First-principles data

With r2SCAN+rVV10, we obtain for a top Sn atom (originally bonded to 6 F) carrying 4 Cl (the surface has 4 F fewer) on (001) facet of SnF4 (1.65 nm² cell) (remark: a state may be metastable) a Bader charge of the Sn atom of 2.34 e, a combined Bader charge of the ligands of -2.02 e, a displacement of the Sn atom away from the surface of 0.85 Å, a shortest tin–surface bond length of 2.06 Å and a remaining back-bond count of the Sn atom to the surface of 2.